Calculated properties

Formula; Symmetry; System; Functional; Remark; Result
SrIn2Bi; -; (100) slab, with a thickness of about 10 Å, orientation given in the ordered crystal's own axes; DFT-HSE06; doubtful; density of states within about 0.2 eV of the Fermi energy 0.377 states/eV per atom
Pt; I4/mmm; -; r2SCAN+SOC; -; "density of states within about 0.2 eV of the Fermi energy 1.071 states/eV per atom; average Fermi velocity 6.284 10⁵ m/s"
tantalum diselenide; No. 187; nanosheet, 1 monolayer; rev-vdW-DF2; -; density of states within about 0.2 eV of the Fermi energy 0.825 states/eV per atom
Pd5Sn (010) surface; No. 65; 11.4 Å thick film; r2SCAN+SOC; -; density of states within about 0.2 eV of the Fermi energy 0.804 states/eV per atom
AsP; R-3m; -; vdW-DF3-opt2; -; density of states within about 0.2 eV of the Fermi energy 0.129 states/eV per atom
Mg4Ag5Sn (110) surface; No. 123; 4.8 Å thick film; MVS; -; density of states within about 0.2 eV of the Fermi energy 0.347 states/eV per atom
cerium monosilicide (010) surface; No. 62; 3.8 Å thick film; DFT-PBEsol; -; "density of states within about 0.2 eV of the Fermi energy 3.941 states/eV per atom; spin polarization ratio near the Fermi energy 95.47 %; max. atomic spin moment ms 0.879 μB"
Ti2InN (11-20) surface; No. 160; 6.1 Å thick film; r2SCAN+SOC; -; density of states within about 0.2 eV of the Fermi energy 0.592 states/eV per atom